Q: What does r2SCAN give for the (02-21) Bi<sub>3</sub>PbMg<sub>5</sub>Li<sub>3</sub> surface (R3m, No. 160)?
A: The surface formation energy is 0.43 J/m².

Q: What does r2SCAN give for the (10-11) Ga<sub>6</sub>Ni<sub>4</sub>Nd surface (P-6m2, No. 187) (treated as non-magnetic)?
A: The surface formation energy is 1.45 J/m².

Task: estimate the r2SCAN result for the (100) IrRh<sub>5</sub>Hf<sub>4</sub> surface (Cmmm, No. 65).
Answer: surface formation energy 1.87 J/m²

Q: What does r2SCAN give for the (10-11) InCa<sub>2</sub>N surface (P6<sub>3</sub>/mmc, No. 194)?
A: The surface formation energy is 0.59 J/m².

Q: What does r2SCAN+U give for the (100) spinel Fe<sub>2</sub>CdO<sub>4</sub> surface?
A: The surface formation energy is 1.22 J/m².

Q: What does r2SCAN give for the (10-1) CuIn<sub>8</sub>P<sub>7</sub>F<sub>48</sub> surface (P1, No. 1)?
A: The surface formation energy is 0.09 J/m².

Q: What does r2SCAN give for the (11-21) Al<sub>3</sub>Hf<sub>5</sub>C surface (P6<sub>3</sub>/mcm, No. 193)?
A: The surface formation energy is 2.14 J/m².

Q: What does r2SCAN give for the (0001) CuPdBa<sub>2</sub> surface (R3m, No. 160)?
A: The surface formation energy is 0.21 J/m².

Task: estimate the r2SCAN+rVV10 result for the (310) surface of Y3GaN (Pm-3m).
Answer: surface formation energy 1.56 J/m²

Q: What does r2SCAN+rVV10 give for the (11-20) CoSr<sub>4</sub>O<sub>6</sub> surface (R-3c, No. 167) (treated as non-magnetic)?
A: The surface formation energy is 1.13 J/m².

Q: What does r2SCAN+rVV10 give for the (010) super-Cmcm InSb surface?
A: The surface formation energy is 0.44 J/m².

Q: What does r2SCAN give for the (111) surface of Tm3InN (Pm-3m)?
A: The surface formation energy is 1.56 J/m².

Q: What does r2SCAN give for the (201) ZnNi<sub>12</sub>Cr<sub>3</sub> surface (P4/mmm, No. 123)?
A: The surface formation energy is 2.36 J/m².

Task: estimate the r2SCAN+rVV10 result for the (110) surface of hafnon (HfSiO<sub>4</sub>).
Answer: surface formation energy 1.74 J/m²

Q: What does r2SCAN give for the (010) Zr<sub>3</sub>WP<sub>8</sub>O<sub>28</sub> surface (P1, No. 1)?
A: The surface formation energy is 0.89 J/m².

Q: What does r2SCAN give for the (10-11) kappa-phase W<sub>4</sub>Hf<sub>9</sub>B surface?
A: The surface formation energy is 2.53 J/m².

Task: estimate the r2SCAN+U result for the (311) spinel Cr<sub>2</sub>ZnO<sub>4</sub> surface (remark: may be polar).
Answer: surface formation energy 1.96 J/m²

Q: What does r2SCAN give for the (110) CoTcTi<sub>2</sub> surface (Fm-3m, No. 225)?
A: The surface formation energy is 2.70 J/m².

Task: estimate the PBEsol result for the (101) Mg<sub>2</sub>Sc<sub>2</sub>Y surface (I4/mmm, No. 139).
Answer: surface formation energy 1.09 J/m²

Task: estimate the r2SCAN result for the (331) Au<sub>16</sub>PdY<sub>15</sub> surface (Fm-3m, No. 225).
Answer: surface formation energy 1.07 J/m²

Q: What does r2SCAN give for the (100) Y<sub>2</sub>SiS surface (I4<sub>1</sub>/amd, No. 141)?
A: The surface formation energy is 0.80 J/m².

Q: What does r2SCAN give for the (010) surface of Hf(CN2)2 (Pbcn)?
A: The surface formation energy is 0.61 J/m².

Task: estimate the r2SCAN result for the (011) surface of orthorhombic BaCoNd$_{2}$O$_{5}$ (No. 71).
Answer: surface formation energy 1.02 J/m²

Task: estimate the r2SCAN+rVV10 result for the (11-22) surface of Hf5AgSn3 (P63/mcm).
Answer: surface formation energy 1.77 J/m²

Task: estimate the r2SCAN result for the (10-2) Y<sub>4</sub>C<sub>7</sub> surface (P2<sub>1</sub>/c, No. 14).
Answer: surface formation energy 0.92 J/m²

Task: estimate the r2SCAN+rVV10 result for the (001) surface of AgIn3As2Se2 (P-4m2).
Answer: surface formation energy 0.31 J/m²

Task: estimate the r2SCAN+rVV10 result for the (010) Al<sub>2</sub>Zn<sub>3</sub>Ag<sub>4</sub> surface (P-1, No. 2).
Answer: surface formation energy 1.25 J/m²

Q: What does r2SCAN give for the (001) GaHf<sub>2</sub>Sb<sub>3</sub> surface (P-4m2, No. 115)?
A: The surface formation energy is 0.83 J/m².

Task: estimate the r2SCAN result for Pr₂CoAl₄Si₂(001) surface (I4/mmm) (no spin).
Answer: surface formation energy 0.79 J/m²

Task: estimate the r2SCAN result for the (001) surface of GaAl3N4 (Pm).
Answer: surface formation energy 2.17 J/m²

Task: estimate the r2SCAN result for the (001) Cu<sub>4</sub>Sc<sub>3</sub>Si<sub>4</sub> surface (Immm, No. 71).
Answer: surface formation energy 1.83 J/m²

Task: estimate the r2SCAN result for the (0001) Ru<sub>4</sub>Ti<sub>3</sub>Si surface (R-3m, No. 166).
Answer: surface formation energy 3.01 J/m²